DFT results

hydrogenated amorphous silicon carbonitride (SiCN:H) with 39% H (modelled as Si36N22C28H54), reaction Si-C + NH3 → Si-NH2 + H-C of one molecule with one Si-C bond, at one 1.85 Å bond picked as typical, with the attacked Si bonded to 1 N and 3 C, and the leaving C to 1 H and 3 Si at angles of 104°, 111° and 116° to the bond, before the molecule comes / r²SCAN+rVV10 (remark: the glass is a bond-switching model) / Bader charge of the attacked Si: 2.87 e / Bader charge of the leaving C: -2.12 e
amorphous organosilicate dielectric (SiCOH) averaging 0.67 methyl groups per silicon atom (simulated as Si27C18O45H54), reaction Si-O + HF → Si-F + H-O of one molecule with one Si-O bond, unreacted molecule next to one representative bond, d(Si–O) = 1.63 Å, ∠Si–O–Si = 145°, attacked Si bound to 3 O + 1 C, leaving O to 2 Si / r²SCAN+rVV10 (remark: the glass is a bond-switching model) / Bader charge of the attacked Si: 3.15 e / Bader charge of the leaving O: -1.64 e / Bader charge of the molecule's F: -0.81 e / Bader charge of the transferred H: 0.77 e